Calculated properties

Within r²SCAN, Ti3KSi3As3 (No. 69) is found to have a density of 4.06 g/cm³, an energy above competing phases of 105 meV/atom, a cohesive energy of 4.38 eV/atom and a states at Fermi level of 0.45 per eV per atom.
A (100) slab of Hf2Au2AgNaO6 (No. 12) was studied in r²SCAN, where its ionization potential equals 5.37 eV.
Al16HgNi31Hf16 (No. 217) was studied in r²SCAN, where its formation energy equals -0.60 eV/atom.
Within r²SCAN, Al5V2Ge (No. 123) is found to have a largest atomic moment of 1.35 μB, a magnetisation of 0.00 T, a size of the spin polarisation at Fermi level of 0.00 % and a lead of parallel spins over the best other order of -37.9 meV per magnetic atom.
A (0001) slab of OsW2N (No. 187) was studied in r²SCAN, where its surface energy equals 2.66 J/m2.
Ga2Zr9C6 (No. 10) was studied in r²SCAN, where its shear modulus equals 111 GPa and its Young's modulus equals 270 GPa.
In2Y3KSe6 (No. 12) was studied in r²SCAN, where its bulk modulus equals 40 GPa.
Within r²SCAN, Ti3Pr2O9 (No. 165) is found to have a bulk modulus of 190 GPa.
Within r2SCANh, CsRb11O12C12N12 (No. 5) is found to have a theoretical band gap of 5.99 eV.
Within r2SCAN+U, MoW2Fe2O12 (No. 14) is found to have a bulk modulus of 19 GPa.
Within r2SCAN, against HSE06's band edges, interstitial H in Ag3VTe4 (P-43m) is found to have a defect's donor level, below the conduction-band bottom of 1.26 eV, a defect's acceptor level, above the valence-band top of 1.01 eV, a defect's deepest level, from the nearer band edge of 0.26 eV and a formation energy of interstitial H⁺ at the valence-band top of 1.46 eV.
The (0001) surface of Li2SnF6 (P-31m) (against: Si) was studied in band alignment (HSE06, as a correction to r2SCAN+rVV10), where its barrier for electrons from silicon by HSE06 at the most stable face equals 0.41 eV, its barrier for holes from silicon by HSE06 at the most stable face equals 6.18 eV and its limiting barrier from silicon by HSE06 equals 0.41 eV.